First-principles data

formula & symmetry & system & method & result \\
\hline
HgGa$_{4}$P$_{4}$Se & Cm & - & LDA & computed largest E$_{g}$ near the Fermi energy 0.624 eV; computed E$_{LUMO}$ − E$_{HOMO}$ 0.624 eV \\
C15 TiCo$_{2}$ & - & Ce incorporated on the Ti sublattice, 1 in 8 & TM & near-Fermi-level density of states (DOS, window half-width ≈ 0.4 eV) 1.412 states/eV per atom \\
Fe$_{2}$Co$_{4}$NiPd$_{3}$ & P1 & - & r²SCAN & net magnetization 1.49 μ_B/atom \\
Ca$_{8}$Bi$_{5}$S & I-4 & - & HSE & near-Fermi-level density of states (DOS, window half-width ≈ 0.4 eV) 0.358 states/eV per atom \\